Simulation summary

When the aluminum dopant replacing silicon at site 2 of plane 2, next to 1 Ti, 2 Ge and 2 Si atoms, at the interface between Si₀.₅Ge₀.₅ and amorphous Ti₀.₅₀(Si,Ge)0.50 (sample 2) is calculated with DFT-r2SCAN, the volume increase due to the dopant is -3.21 Å3, the residual energy (dopant removed) is 0.0024 eV and the magnitude of the residual volume change ΔV_res after dopant removal is 1.1 Å3. We ran DFT-r2SCAN on a-Ti₀.₃₃Si₀.₆₇/Si (contact sample 2, dopant: S_Si, plane 2, site 1, NN: 4 Si) and found that its volume increase due to the dopant is 0.0304 Å3, its residual energy (dopant removed) is 0.00039 eV and its magnitude of the residual volume change ΔV_res after dopant removal is 0.68 Å3. We ran DFT-r2SCAN on the tin interstitial at site 2 (3 Ti and 6 Si neighbours) in an amorphous Ti₀.₅₀Si₀.₅₀ contact layer on silicon (sample 1) and found that its volume increase due to the dopant is 16.0 Å3, its residual energy (dopant removed) is 0.00022 eV and its magnitude of the residual volume change ΔV_res after dopant removal is 0.0099 Å3. We ran DFT-r2SCAN on a substitutional gallium impurity at the a-Ti₀.₃₃(Si,Ge)0.67-on-Si₀.₅Ge₀.₅ contact (sample 4, atomic plane 2, Si site 1, first shell of 1 Ge and 3 Si) and found that its volume increase due to the dopant is 1.94 Å3, its residual energy (dopant removed) is 0.0013 eV and its magnitude of the residual volume change ΔV_res after dopant removal is 0.052 Å3.